Computed values

ωB97M-V//ωB97X-D3(BJ) run on gas-phase dissociative ionization e⁻ + Sr(C5Me5)2 → Sr(C5Me5) + C5Me5⁺ + 2 e⁻ (remark: not checked against measurements) finished: thermochemical threshold at 0 K = 10.30 eV
r2SCAN-D4//ωB97X-D3(BJ) run on Cl⁺ fragment ion production via e⁻ + TiCl(NH₂)₂ → Ti(NH₂)₂ + Cl⁺ + 2e⁻ in the gas phase (remark: not checked against measurements) finished: thermochemical threshold at 0 K = 18.15 eV
ωB97M-V//ωB97X-D3(BJ) run on gas-phase dissociative electron attachment e⁻ + TiMeCl3 → TiMeCl2 + Cl⁻ (remark: not checked against measurements; unsure, as CCSD(T) disagrees) finished: thermochemical threshold at 0 K = 0.44 eV
CCSD(T)//ωB97X-D3(BJ) run on the gas-phase dissociative ionization e⁻ + Nb(OH)2 → Nb(OH) + OH⁺ + 2 e⁻ (remark: not checked against measurements) finished: thermochemical threshold at 0 K = 18.61 eV
r2SCAN-D4//ωB97X-D3(BJ) run on the gas-phase dissociative electron attachment e⁻ + AsBr3 → AsBr2 + Br⁻ (remark: not checked against measurements) finished: thermochemical threshold at 0 K = -0.74 eV
r2SCAN-D4//ωB97X-D3(BJ) run on dissociative electron ionisation of an isolated PtCl₂(CO) molecule into PtCl(CO)⁺, atomic chlorine and 2 outgoing electrons (remark: not checked against measurements) finished: thermochemical threshold at 0 K = 12.61 eV
PBE0-D3(BJ)//ωB97X-D3(BJ) run on gas-phase dissociative ionization e⁻ + AuMe(C2H4) → AuMe⁺ + C2H4 + 2 e⁻ (remark: not checked against measurements) finished: thermochemical threshold at 0 K = 10.59 eV
CCSD(T)//ωB97X-D3(BJ) run on dipolar dissociation (DD) channel e⁻ + MoSF₂ → S⁻ + [MoF₂]⁺ + e⁻ (gas phase) (remark: not checked against measurements; some of this molecule's thresholds have a large triples correction) finished: thermochemical threshold at 0 K = 11.52 eV
ωB97M-V//ωB97X-D3(BJ) run on gas-phase dissociative ionization e⁻ + MnCp(OH) → Mn(OH) + Cp⁺ + 2 e⁻ (remark: not checked against measurements) finished: thermochemical threshold at 0 K = 11.66 eV
B2GP-PLYP-D3(BJ)//ωB97X-D3(BJ) run on gas-phase dissociative electron attachment e⁻ + GaBr3(OMe2) → GaBr3⁻ + Me2O (remark: not checked against measurements) finished: thermochemical threshold at 0 K = -0.94 eV
r2SCAN-D4//ωB97X-D3(BJ) run on gas-phase ion-pair formation e⁻ + SiN → Si⁻ + N⁺ + e⁻, parent molecule: silicon mononitride (remark: not checked against measurements) finished: thermochemical threshold at 0 K = 17.80 eV
B2GP-PLYP-D3(BJ)//ωB97X-D3(BJ) run on the gas-phase ion-pair formation e⁻ + MeC≡CMe → CH3CC⁻ + CH3⁺ + e⁻, parent molecule: 2-butyne (remark: not checked against measurements) finished: thermochemical threshold at 0 K = 12.43 eV
PBE0-D3(BJ)//ωB97X-D3(BJ) run on Mo(CO)₃⁻ + C₆H₆ channel of dissociative attachment to Mo(C₆H₆)(CO)₃ in the gas phase (remark: not checked against measurements) finished: thermochemical threshold at 0 K = 1.28 eV
r2SCAN-D4//ωB97X-D3(BJ) run on gas-phase dissociative ionization e⁻ + Ni(CO)3(py) → Ni(CO)3 + pyridine⁺ + 2 e⁻, py: pyridine (remark: not checked against measurements; the double hybrid and the other functionals disagree) finished: thermochemical threshold at 0 K = 9.77 eV
B2GP-PLYP-D3(BJ)//ωB97X-D3(BJ) run on dissociative electron capture by Ag(CO) in the gas phase to form Ag⁻ and CO (remark: not checked against measurements) finished: thermochemical threshold at 0 K = -1.09 eV
ωB97M-V//ωB97X-D3(BJ) run on dissociative electron ionisation of an isolated CaO molecule (products: Ca, O⁺, 2 e⁻) (remark: not checked against measurements) finished: thermochemical threshold at 0 K = 17.65 eV
r2SCAN-D4//ωB97X-D3(BJ) run on polar dissociation of an isolated PtCl₂(CO)₂ molecule to PtCl₂(CO)⁻ and CO⁺ by electron impact (remark: not checked against measurements) finished: thermochemical threshold at 0 K = 12.64 eV
CCSD(T)//ωB97X-D3(BJ) run on the gas-phase dissociative ionization e⁻ + TeO(OH)2 → Te(OH)2 + O⁺ + 2 e⁻ (remark: not checked against measurements) finished: thermochemical threshold at 0 K = 17.72 eV
B2GP-PLYP-D3(BJ)//ωB97X-D3(BJ) run on gas-phase dissociative electron attachment e⁻ + ZrCl2(NEtMe) → ZrCl2⁻ + NEtMe (remark: not checked against measurements) finished: thermochemical threshold at 0 K = 2.75 eV
B2GP-PLYP-D3(BJ)//ωB97X-D3(BJ) run on gas-phase dissociative ionization e⁻ + MoCp2Me → MoCpMe⁺ + Cp + 2 e⁻ (remark: not checked against measurements) finished: thermochemical threshold at 0 K = 10.62 eV
B2GP-PLYP-D3(BJ)//ωB97X-D3(BJ) run on gas-phase dissociative ionization e⁻ + Zn(OH)(Me-amd) → Zn(OH)⁺ + Me-amd + 2 e⁻, Me-amd: N,N'-dimethylacetamidinato (remark: not checked against measurements) finished: thermochemical threshold at 0 K = 12.41 eV
r2SCAN-D4//ωB97X-D3(BJ) run on C₂H₄⁺ + Mo(CO) + 2e⁻ fragmentation channel of gas-phase Mo(C₂H₄)(CO) under electron impact (remark: not checked against measurements; a ground state's spin is unsure) finished: thermochemical threshold at 0 K = 11.87 eV
PBE0-D3(BJ)//ωB97X-D3(BJ) run on gas-phase ion-pair formation e⁻ + GaMe(iPr) → Ga(iPr)⁺ + CH3⁻ + e⁻ (remark: not checked against measurements) finished: thermochemical threshold at 0 K = 8.49 eV
CCSD(T)//ωB97X-D3(BJ) run on the gas-phase dissociative ionization e⁻ + GeH2(OH) → GeH(OH) + H⁺ + 2 e⁻ (remark: not checked against measurements) finished: thermochemical threshold at 0 K = 15.38 eV
PBE0-D3(BJ)//ωB97X-D3(BJ) run on gas-phase ion-pair formation e⁻ + AlMe(OH)2 → Al(OH)2⁺ + CH3⁻ + e⁻ (remark: not checked against measurements; a structure keeps a stray imaginary mode) finished: thermochemical threshold at 0 K = 10.91 eV
ωB97M-V//ωB97X-D3(BJ) run on O⁻ production by DEA to gas-phase SnOF with SnF as the neutral fragment (remark: not checked against measurements) finished: thermochemical threshold at 0 K = 1.96 eV
PBE0-D3(BJ)//ωB97X-D3(BJ) run on gas-phase dissociative electron attachment e⁻ + PhCN → C7H4N⁻ (SMILES N#Cc1[c]cccc1) + H, parent molecule: benzonitrile (remark: not checked against measurements) finished: thermochemical threshold at 0 K = 2.94 eV
B2GP-PLYP-D3(BJ)//ωB97X-D3(BJ) run on dissociative electron ionisation of an isolated HCOF molecule into HCO⁺, atomic fluorine and 2 outgoing electrons (remark: not checked against measurements) finished: thermochemical threshold at 0 K = 13.24 eV
CCSD(T)//ωB97X-D3(BJ) run on gas-phase dissociative ionization e⁻ + PH2Et → PHEt⁺ (rearranged) + H + 2 e⁻ (remark: not checked against measurements) finished: thermochemical threshold at 0 K = 11.42 eV
B2GP-PLYP-D3(BJ)//ωB97X-D3(BJ) run on the gas-phase ion-pair formation e⁻ + GaHMeCl → GaHCl⁺ + CH3⁻ + e⁻ (remark: not checked against measurements) finished: thermochemical threshold at 0 K = 10.70 eV
PBE0-D3(BJ)//ωB97X-D3(BJ) run on gas-phase dissociative electron attachment e⁻ + nPrCOOH → CH3CH2CH2CO2 + H⁻, parent molecule: butyric acid (remark: not checked against measurements) finished: thermochemical threshold at 0 K = 3.85 eV
CCSD(T)//ωB97X-D3(BJ) run on gas-phase dissociative ionization e⁻ + Ga(OMe)2 → Ga(OMe)⁺ + OCH3 + 2 e⁻ (remark: not checked against measurements) finished: thermochemical threshold at 0 K = 10.69 eV